DFT results

## am-SiO2 with a surface OH concentration of 4.1 per nm², surface O atom (bonded to H and Si, and to Al of the adsorbate; donating an H bond to O; 1.3 Å below the adsorbate-free surface's top heavy atom) beside intact adsorbed AlEt3, surface coverage 0.69 nm⁻²
PBEsol ΔSCF on r2SCAN+rVV10 geometries results
remark: its lab check passed, but had no case like this; one small patch, and a learned potential made the glass; the surface is metastable, as it has a lower form; at best metastable, as a reacted form is lower
core-level O 1s binding energy (from the vacuum level of the adsorbate-free surface, calibrated to one measured line): 539.21 eV
core-level O 1s binding-energy shift (relative to the substrate's own line): 1.05 eV

## bare (0001)-oriented ruthenium surface, O atom (bonded to C, and to Ru of the surface) of intact adsorbed acetic acid, surface coverage 0.99 nm⁻²
RPBE ΔSCF on r2SCAN+rVV10 geometries results
core-level O 1s binding energy (from the Fermi level, calibrated to one measured line): 532.15 eV

## bare (-111) surface of monoclinic HfO2, surface O atom (bonded to 3 Hf; 1.0 Å below the surface's top heavy atom; one of 6 alike)
HSE06 ΔSCF on r2SCAN+rVV10 geometries results
remark: its lab check passed, but had no case like this
core-level O 1s binding energy (from the vacuum level, calibrated to one measured line): 535.03 eV
core-level O 1s binding-energy shift (relative to the substrate's own line): -0.45 eV

## clean α-Al2O3(0001) slab, surface O atom (bonded to 3 Al, and to Zr of the adsorbate; 0.1 Å below the adsorbate-free surface's top heavy atom; one of 2 alike) beside intact adsorbed ZrCp(NMe2)3, surface coverage 0.73 nm⁻²
HSE06 ΔSCF on r2SCAN+rVV10 geometries results
remark: its lab check passed, but had no case like this; partly dissociated, with a bond stretched by over 18%; at best metastable, as a reacted form is lower
core-level O 1s binding energy (from the vacuum level of the adsorbate-free surface, calibrated to one measured line): 535.37 eV
core-level O 1s binding-energy shift (relative to the substrate's own line): 0.14 eV

## MgO(100) (clean surface), surface O atom (bonded to H and 5 Mg; donating an H bond to S; 0.1 Å above the adsorbate-free surface's top heavy atom) beside reacted H2S (split into SH (on Mg) and H (on O)), surface coverage 0.71 nm⁻²
PBEsol ΔSCF on r2SCAN+rVV10 geometries results
remark: its lab check passed, but had no case like this; other products may be lower
core-level O 1s binding energy (from the vacuum level of the adsorbate-free surface, calibrated to one measured line): 535.69 eV
core-level O 1s binding-energy shift (relative to the substrate's own line): 1.65 eV

## OH-terminated m-ZrO2(-111) (4.5 bridging OH nm⁻²), O atom (bonded to Mo; accepting an H bond from O) of intact adsorbed MoO2Cl2, surface coverage 0.75 nm⁻²
HSE06 ΔSCF on r2SCAN+rVV10 geometries results
remark: its lab check passed, but had no case like this; a bond of the surface opens
core-level O 1s binding energy (from the vacuum level of the adsorbate-free surface, calibrated to one measured line): 535.74 eV
core-level O 1s binding-energy shift (relative to the substrate's own line): 1.11 eV

## (001)Si/HfSiO4 structure, mean line of the regular O atoms inside the amorphous HfSiO4 in a stack
PBEsol ΔSCF on HSE06 geometries results
remark: one small model of the interface
core-level O 1s binding energy (from the valence band maximum of Si, calibrated to one measured line): 531.69 eV

## gaseous 2,2,6,6-tetramethyl-3,5-heptanedione (enol) (Hthd), O atom (bonded to H and C; donating an H bond to O), isolated-molecule calculation
HSE06 ΔSCF on r2SCAN+rVV10 geometries results
core-level O 1s binding energy (from the vacuum level, calibrated to one measured line): 538.28 eV
core-level O 1s binding-energy shift (relative to O bonded to 2 H in gaseous H2O): -1.62 eV